First-principles data

When the neutral nitrogen interstitial in VIr7 (space group Fm-3m) (supercell of 32 atoms, under iridium-rich conditions) is calculated with DFT-PBEsol, the energy of formation is 2.16 eV. We ran DFT-HSE06 on a substitutional lithium impurity at the copper site in SrNiCuGa (space group R3m) (1 out of 8) and found that its substitution energy E_sub is 0.20 eV.